DFT results

MnAl (Pm-3m), +0.8% biaxial strain in the (110) plane by DFT (PBEsol) (remark: without LO-TO splitting) => top zone-centre optical mode 351 cm^-1